{"formula": "orthorhombic Ti2Ni3", "sg": "Cmcm", "xc": "HSE06", "energy of formation [eV per atom]": -0.40}
{"formula": "orthorhombic InMnTiS3", "sg": "Cmcm", "case": "neutral Mn-on-Ti antisite defect (MnTi), 36-atom cell", "xc": "r2SCAN", "remark": "not the ground state; doubtful", "density of states within about 0.4 eV of the Fermi level [states/eV per atom]": 0.325, "spin polarisation near the Fermi level [%]": -44.47, "net spin moment of the cell [μB]": 29.77, "largest spin moment on one atom [μB]": 4.423}
{"formula": "Tl16AlGa", "sg": "C2/m", "xc": "SOGGA", "remark": "doubtful: it includes the strain energy of another functional's geometry", "energy of formation [eV per atom]": 0.06}
{"formula": "Al2SSe2", "sg": "Imm2", "xc": "HISS", "computed band gap [eV]": 3.71}
{"formula": "Ti7Sn4", "sg": "R-3m", "case": "(10-11) surface, 14.3 Å film", "xc": "HSE06", "computed band gap [eV]": 0.00}
{"formula": "monoclinic Ca2IrNiO6", "sg": "C2/m", "case": "Pt-for-Ir substitution (PtIr), 1 in 4", "xc": "r2SCAN+rVV10", "computed gap between filled and empty levels [eV]": 0.000}
{"formula": "monoclinic Au5Cu7", "sg": "C2/m", "case": "neutral O at an interstitial site (O_i), 36-atom cell", "xc": "r2SCAN", "density of states within about 0.4 eV of the Fermi level [states/eV per atom]": 0.272}
{"formula": "monoclinic LaPdAl2Ge", "sg": "C2", "xc": "r2SCAN", "computed band gap [eV]": 0.00}
{"formula": "tetragonal MgHf12Al3", "sg": "P4/mmm", "case": "neutral Mg-on-Al antisite defect (MgAl) (site 1 of 2), 32-atom cell, from the pure elements", "xc": "PBEsol", "defect formation energy [eV]": 1.21}
{"formula": "L12 MnPt3", "sg": "Pm-3m", "case": "Ir substituting for Pt, 8.33% Ir", "xc": "HSEsol", "density of states within about 0.4 eV of the Fermi level [states/eV per atom]": 0.500, "spin polarisation near the Fermi level [%]": 14.23, "net spin moment of the cell [μB]": 18.67, "largest spin moment on one atom [μB]": 4.265}
{"formula": "monoclinic ordered Cd0.75Zn0.25S0.75Se0.25(010) surface", "sg": "Cm", "case": "10.2 Å film", "xc": "HSE06", "electron affinity [eV]": 3.83}
{"formula": "cobaltic chloride", "case": "neutral Co monovacancy (VCo) in a sheet, 32-atom cell, Cl-rich", "xc": "r2SCAN", "defect formation energy [eV]": 2.46}
{"formula": "trigonal OsCd2C6N6", "sg": "P-31m", "case": "neutral Cd monovacancy (VCd), 30-atom cell", "xc": "r2SCAN", "net spin moment of the cell [μB]": 2, "largest spin moment on one atom [μB]": 0.418}
{"formula": "monoclinic NbWS3Se", "sg": "Pm", "xc": "optB88-vdW", "volume [Å³ per atom]": 19.7}
{"formula": "tetragonal KAgSe(100) surface", "sg": "P4/nmm", "case": "13.3 Å film", "xc": "HSE06", "mean distance to the nearest neighbour [Å]": 2.895, "distance between the film's outermost nuclei [Å]": 11.47, "shortest distance between two atoms [Å]": 2.611}
{"formula": "WMoS2Se2", "sg": "P2/m", "case": "sheet, 2 layers", "xc": "HSE06+D3", "electron affinity [eV]": 3.42}
{"formula": "Na3Sr3Sb2Bi", "case": "(10-10) film, about 14 Å thick (on the ordered crystal's own axes), with Eu for the outermost Sr", "xc": "HSE06", "largest spin moment on one atom [μB]": 6.997}
{"formula": "tetragonal PdAg8", "sg": "I4/mmm", "case": "neutral Ag monovacancy (VAg) (next to 11 Ag and 1 Pd), 27-atom cell, Pd-rich", "xc": "SevenNet-l3i5 (machine-learned potential)", "defect formation energy [eV]": 0.91}
{"formula": "La3Co2Ga3", "sg": "C2/m", "case": "(010) surface, 4.4 Å film", "xc": "r2SCAN", "surface energy [J/m²]": 1.15}
{"formula": "rhombohedral KReF6", "sg": "R-3m", "xc": "MS-PBEl", "density of states within about 0.4 eV of the Fermi level [states/eV per atom]": 0.477, "spin polarisation near the Fermi level [%]": 100, "largest spin moment on one atom [μB]": 1.662}
{"formula": "VCr", "case": "(010) surface slab, about 10 Å thick ({110} on the underlying cubic axes), with W for the outermost Cr", "xc": "r2SCAN", "computed band gap [eV]": 0.00}
{"formula": "Zn7Se5Te2", "sg": "R3m", "case": "neutral Se interstitial, 42-atom cell", "xc": "PBEsol", "computed widest gap near the Fermi level [eV]": 0.501, "computed gap between filled and empty levels [eV]": 0.501}
{"formula": "rhombohedral PtAu3(11-20) surface", "sg": "R-3m", "case": "7.1 Å film", "xc": "r2SCAN", "work function [eV]": 5.02}
{"formula": "orthorhombic SnSi4C", "sg": "Imm2", "case": "neutral Sn monovacancy (VSn), 30-atom cell, from the pure elements", "xc": "PET-MAD-S 1.6 (machine-learned potential)", "defect formation energy [eV]": 0.71}
{"formula": "Ag3MnF7", "case": "(010) surface slab, about 11 Å thick (on the ordered crystal's own axes), with Na for the outermost Ag", "xc": "vdW-DF2", "largest spin moment on one atom [μB]": 2.617}
{"formula": "monoclinic Mg5VO6(010) surface", "sg": "C2/m", "case": "4.5 Å film", "xc": "LDA+U", "remark": "doubtful: it includes the strain energy of another functional's geometry", "surface energy [J/m²]": 2.54}
{"formula": "Ti11PbAu4", "sg": "Immm", "case": "close pair", "xc": "EAM (force field)", "interaction energy of the pair (negative for attraction) [eV]": -0.565}
{"formula": "Sc4Co3Ge", "sg": "P4/mmm", "xc": "PBEsol", "volume [Å³ per atom]": 15.5}
{"formula": "tetragonal Rh3Ni(100) surface", "sg": "I4/mmm", "case": "3.7 Å film", "xc": "PET-OMat-S (machine-learned potential)", "surface energy [J/m²]": 2.30}
{"formula": "tetragonal Li3UO4(100) surface", "sg": "I4/mmm", "case": "6.7 Å film", "xc": "r2SCAN", "net moment [μB per atom]": 0.11}
{"formula": "orthorhombic InGa5AlP7", "sg": "Imm2", "case": "neutral Ga monovacancy (VGa) (site 1 of 5), 28-atom cell, from the pure elements", "xc": "LDA", "remark": "doubtful: it includes the strain energy of another functional's geometry", "defect formation energy [eV]": 4.58}
{"formula": "tetragonal LuPt5P", "sg": "P4/mmm", "xc": "r2SCAN", "density of states within about 0.4 eV of the Fermi level [states/eV per atom]": 0.235}